DFT results

Sr2Eu(PO4)2 (space group R-3m) by r2SCAN shifted to the HSE06 gap → long-wavelength limit of the optical refractive index n∞ 1.71, electronic contribution to the dielectric constant 2.93, refractive index at a wavelength of 589 nm 1.73, long-wavelength birefringence 0.002, birefringence at 589 nm 0.000, Abbe number 54
C12H16N2O4S (space group C2) by r2SCAN+rVV10 shifted to the HSE06 gap → long-wavelength limit of the optical refractive index n∞ 1.69, electronic contribution to the dielectric constant 2.87, refractive index at a wavelength of 589 nm 1.72, long-wavelength birefringence 0.216, birefringence at 589 nm 0.239, Abbe number 31
Li2BeTiO4 (space group I-4) by r2SCAN shifted to the HSE06 gap → long-wavelength limit of the optical refractive index n∞ 1.82, electronic contribution to the dielectric constant 3.30, refractive index at a wavelength of 589 nm 1.85, long-wavelength birefringence 0.029, birefringence at 589 nm 0.031, Abbe number 43
K2HfCl2F4 (space group C2/m) by r2SCAN shifted to the HSE06 gap → long-wavelength limit of the optical refractive index n∞ 1.56, electronic contribution to the dielectric constant 2.42, refractive index at a wavelength of 589 nm 1.57, long-wavelength birefringence 0.080, birefringence at 589 nm 0.087, Abbe number 59
NbAsO4 (space group Pnna) by r2SCAN shifted to the HSE06 gap → long-wavelength limit of the optical refractive index n∞ 2.22, electronic contribution to the dielectric constant 4.92, refractive index at a wavelength of 589 nm 2.30, long-wavelength birefringence 0.181, birefringence at 589 nm 0.198, Abbe number 21
SrHgF4 (space group P4/mmm) by r2SCAN shifted to the HSE06 gap → long-wavelength limit of the optical refractive index n∞ 1.61, electronic contribution to the dielectric constant 2.59, refractive index at a wavelength of 589 nm 1.63, long-wavelength birefringence 0.008, birefringence at 589 nm 0.009, Abbe number 47
La3YV4O16 (space group C222) by r2SCAN shifted to the HSE06 gap → long-wavelength limit of the optical refractive index n∞ 2.01, electronic contribution to the dielectric constant 4.03, refractive index at a wavelength of 589 nm 2.06, long-wavelength birefringence 0.164, birefringence at 589 nm 0.178, Abbe number 28
Sc2H2Br3Cl (space group P3m1) by r2SCAN+rVV10 shifted to the HSE06 gap → long-wavelength limit of the optical refractive index n∞ 2.22, electronic contribution to the dielectric constant 4.94, refractive index at a wavelength of 589 nm 2.32, long-wavelength birefringence 0.128, birefringence at 589 nm 0.167, Abbe number 17
SrYCuS3 (space group P21/m) by r2SCAN shifted to the HSE06 gap → long-wavelength limit of the optical refractive index n∞ 2.36, electronic contribution to the dielectric constant 5.56, refractive index at a wavelength of 589 nm 2.51, long-wavelength birefringence 0.097, birefringence at 589 nm 0.156, direct absorption edge (α = 1 μm⁻¹) 2.58 eV
LiHI3 (space group P-1) by r2SCAN+rVV10 shifted to the HSE06 gap → long-wavelength limit of the optical refractive index n∞ 2.19, electronic contribution to the dielectric constant 4.78, refractive index at a wavelength of 589 nm 2.41, long-wavelength birefringence 0.760, birefringence at 589 nm 1.170, direct absorption edge (α = 1 μm⁻¹) 2.75 eV
Rb2PbHgO4 (space group C2) by r2SCAN shifted to the HSE06 gap → long-wavelength limit of the optical refractive index n∞ 1.99, electronic contribution to the dielectric constant 3.95, refractive index at a wavelength of 589 nm 2.10, long-wavelength birefringence 0.240, birefringence at 589 nm 0.255, direct absorption edge (α = 1 μm⁻¹) 2.82 eV
NiPdPuO6 (space group P-31c) by r2SCAN+U shifted to the HSE06 gap → long-wavelength limit of the optical refractive index n∞ 2.78, electronic contribution to the dielectric constant 7.72, refractive index at a wavelength of 589 nm 3.83, long-wavelength birefringence 0.426, birefringence at 589 nm 1.471, direct absorption edge (α = 1 μm⁻¹) 2.12 eV
C12H24MnN6O8 (space group P-1) by r2SCAN+rVV10 shifted to the HSE06 gap → long-wavelength limit of the optical refractive index n∞ 1.63, electronic contribution to the dielectric constant 2.67, refractive index at a wavelength of 589 nm 1.66, long-wavelength birefringence 0.238, birefringence at 589 nm 0.264, Abbe number 28
KMg2Cl5 (space group Cmcm) by r2SCAN shifted to the HSE06 gap → long-wavelength limit of the optical refractive index n∞ 1.68, electronic contribution to the dielectric constant 2.81, refractive index at a wavelength of 589 nm 1.70, long-wavelength birefringence 0.005, birefringence at 589 nm 0.005, Abbe number 50
Rb2K2Sb2O5 (space group Cm) by r2SCAN shifted to the HSE06 gap → long-wavelength limit of the optical refractive index n∞ 1.77, electronic contribution to the dielectric constant 3.12, refractive index at a wavelength of 589 nm 1.82, long-wavelength birefringence 0.073, birefringence at 589 nm 0.086, Abbe number 20
RhTe6Br3 (space group R-3c) by r2SCAN shifted to the HSE06 gap + spin-orbit coupling → long-wavelength limit of the optical refractive index n∞ 3.41, electronic contribution to the dielectric constant 11.6, refractive index at a wavelength of 589 nm 4.56, long-wavelength birefringence 0.288, birefringence at 589 nm 0.565, direct absorption edge (α = 1 μm⁻¹) 1.70 eV
BaBiS3 (space group P212121) by r2SCAN shifted to the HSE06 gap + spin-orbit coupling → long-wavelength limit of the optical refractive index n∞ 2.82, electronic contribution to the dielectric constant 7.96, refractive index at a wavelength of 589 nm 3.44, long-wavelength birefringence 0.235, birefringence at 589 nm 0.661, direct absorption edge (α = 1 μm⁻¹) 1.64 eV
K5AtCl4 (space group R-3m) by r2SCAN shifted to the HSE06 gap + spin-orbit coupling → long-wavelength limit of the optical refractive index n∞ 1.64, electronic contribution to the dielectric constant 2.69, refractive index at a wavelength of 589 nm 1.67, long-wavelength birefringence 0.006, birefringence at 589 nm 0.005, Abbe number 26
C8H13ClN2O4Pd (space group P21/m) by r2SCAN+rVV10 shifted to the HSE06 gap → long-wavelength limit of the optical refractive index n∞ 1.66, electronic contribution to the dielectric constant 2.74, refractive index at a wavelength of 589 nm 1.68, long-wavelength birefringence 0.176, birefringence at 589 nm 0.192, Abbe number 40
CaLaON (space group R3m) by r2SCAN shifted to the HSE06 gap → long-wavelength limit of the optical refractive index n∞ 2.27, electronic contribution to the dielectric constant 5.15, refractive index at a wavelength of 589 nm 2.39, long-wavelength birefringence 0.107, birefringence at 589 nm 0.135, Abbe number 12
Cs3MoS3 (space group C2/m) by r2SCAN+rVV10 shifted to the HSE06 gap → long-wavelength limit of the optical refractive index n∞ 2.18, electronic contribution to the dielectric constant 4.75, refractive index at a wavelength of 589 nm 2.03, long-wavelength birefringence 0.168, birefringence at 589 nm 0.337, direct absorption edge (α = 1 μm⁻¹) 1.93 eV
Ba2HfS4 (space group P21/m) by r2SCAN+rVV10 shifted to the HSE06 gap → long-wavelength limit of the optical refractive index n∞ 2.19, electronic contribution to the dielectric constant 4.80, refractive index at a wavelength of 589 nm 2.29, long-wavelength birefringence 0.032, birefringence at 589 nm 0.033, Abbe number 16
RbK2PuO5 (space group Immm) by r2SCAN shifted to the HSE06 gap → long-wavelength limit of the optical refractive index n∞ 1.91, electronic contribution to the dielectric constant 3.65, refractive index at a wavelength of 589 nm 1.99, long-wavelength birefringence 0.021, birefringence at 589 nm 0.050, Abbe number 13
KRa2IO6 (space group Fm-3m) by r2SCAN shifted to the HSE06 gap → long-wavelength limit of the optical refractive index n∞ 1.83, electronic contribution to the dielectric constant 3.36, refractive index at a wavelength of 589 nm 1.86, Abbe number 51, direct absorption edge (α = 1 μm⁻¹) 5.55 eV, calculated onset energy in excess of the band gap Eg 0.86 eV
Sr6NbO8 (space group Fm-3m) by r2SCAN shifted to the HSE06 gap → long-wavelength limit of the optical refractive index n∞ 1.96, electronic contribution to the dielectric constant 3.83, refractive index at a wavelength of 589 nm 1.96, direct absorption edge (α = 1 μm⁻¹) 1.49 eV, calculated onset energy in excess of the band gap Eg 0.16 eV, direct absorption edge (α = 10 μm⁻¹) 2.03 eV
Rb2MoOBr5 (space group I4mm) by r2SCAN+U+rVV10 shifted to the HSE06 gap → long-wavelength limit of the optical refractive index n∞ 1.94, electronic contribution to the dielectric constant 3.77, refractive index at a wavelength of 589 nm 2.05, long-wavelength birefringence 0.018, birefringence at 589 nm 0.012, direct absorption edge (α = 1 μm⁻¹) 2.65 eV
ZrTiO4 (space group I41md) by r2SCAN shifted to the HSE06 gap → long-wavelength limit of the optical refractive index n∞ 2.25, electronic contribution to the dielectric constant 5.04, refractive index at a wavelength of 589 nm 2.33, long-wavelength birefringence 0.143, birefringence at 589 nm 0.151, Abbe number 21 [measured: ZrTiO4 (Pbcn): refractive index 2.2 (film, at 500 nm)]
C24H18N6O2 (space group P-1) by r2SCAN+rVV10 shifted to the HSE06 gap → long-wavelength limit of the optical refractive index n∞ 1.98, electronic contribution to the dielectric constant 3.93, refractive index at a wavelength of 589 nm 2.17, long-wavelength birefringence 0.751, birefringence at 589 nm 1.091, direct absorption edge (α = 1 μm⁻¹) 2.64 eV
TmHfF7 (space group P21) by r2SCAN shifted to the HSE06 gap → long-wavelength limit of the optical refractive index n∞ 1.47, electronic contribution to the dielectric constant 2.17, refractive index at a wavelength of 589 nm 1.48, long-wavelength birefringence 0.013, birefringence at 589 nm 0.014, Abbe number 96
CsBiCo2Br8 (space group R-3) by r2SCAN+U+rVV10 shifted to the HSE06 gap → long-wavelength limit of the optical refractive index n∞ 2.01, electronic contribution to the dielectric constant 4.04, refractive index at a wavelength of 589 nm 2.09, long-wavelength birefringence 0.021, birefringence at 589 nm 0.030, Abbe number 16
NaLi2Sb3S6 (space group C2/m) by r2SCAN shifted to the HSE06 gap → long-wavelength limit of the optical refractive index n∞ 3.10, electronic contribution to the dielectric constant 9.63, refractive index at a wavelength of 589 nm 3.71, long-wavelength birefringence 0.314, birefringence at 589 nm 0.774, direct absorption edge (α = 1 μm⁻¹) 1.84 eV
Li2AgLaBr6 (space group R3) by r2SCAN+rVV10 shifted to the HSE06 gap → long-wavelength limit of the optical refractive index n∞ 1.90, electronic contribution to the dielectric constant 3.60, refractive index at a wavelength of 589 nm 1.94, long-wavelength birefringence 0.020, birefringence at 589 nm 0.022, Abbe number 30